Computed values

When BaGa4O7 (barium gallium oxide) (space group C2/c, No. 15) is calculated with Boltzmann equation in r²SCAN, the proportion of the phonon thermal conductivity due to interband tunnelling at 300 K in r2SCAN is 8.00 %, the ratio of maximum to minimum directional lattice thermal conductivity at 300 K from the Boltzmann transport equation with the r2SCAN functional is 1.67, the 300 K lattice thermal conductivity (LTC) in the lowest-κ direction from r2SCAN Boltzmann transport calculations is 3.70 W/m·K, the mean phonon Γ/ω (r2SCAN, 300 K) is 1.9 % and the isotropic average of the lattice thermal conductivity tensor at 300 K (Boltzmann transport, r2SCAN meta-GGA) is 4.62 W/m·K. When PtSnO4 (platinum tin oxide) (space group Pnma, No. 62) (temperature: 300) is calculated with Boltzmann equation in r²SCAN, the isotropic average of the lattice thermal conductivity tensor at 300 K (Boltzmann transport, r2SCAN meta-GGA) is 28.85 W/m·K, the mean phonon Γ/ω (r2SCAN, 300 K) is 0.6 % and the coherence fraction κ_C/(κ_P + κ_C) at 300 K from r2SCAN BTE calculations is 2.00 %. When a (210)-oriented surface of Mg-Pb compound Mg2Pb (space group P4_2/mnm, No. 136) is calculated with r2SCAN, the surface energy is 0.24 J/m^2. When TlScSe2 (thallium scandium selenide) (space group R-3m, No. 166) is calculated with HSE06, the calculated minimum direct band gap is 1.95 eV and the calculated band gap with SOC is 0.89 eV. We ran r2SCAN on MnSi (space group P4/mmm) and found that its ΔH_f is -0.17 eV atom⁻¹. Experiment gives MnSi (P213) a formation enthalpy of -58.62 kJ/mol, or -0.30375 eV/atom. When PdS2 (palladium sulfide) (space group R-3m, No. 166) is calculated with r²SCAN+rVV10, without spin-orbit coupling, at 300 K, the conduction-band density of states effective mass is 1.91 m_e and the hole density-of-states effective mass is 4.02 m_e. We ran r2SCAN on the Ni-Cu-Ga-Al compound NiCu3Ga4Al4 (space group R3m, No. 160) and found that its ω_p,mid/ω_p,max (principal values) is 1, its solar absorptivity of a planar surface is 31 %, its light transmittance τ_v of a layer of thickness 10 nm under daylight illumination is 19 %, its plasmonic quality factor −ε_1/ε_2 at 633 nm is 0.45, its reflectivity at 633 nm is 66 % and its reflectance difference between polarizations at 633 nm is 1 points. When Rb7NbBi2Sb2 (space group P21) is calculated with r²SCAN+rVV10, the G-modulus is 6 GPa and the modulus of elasticity in tension is 15 GPa.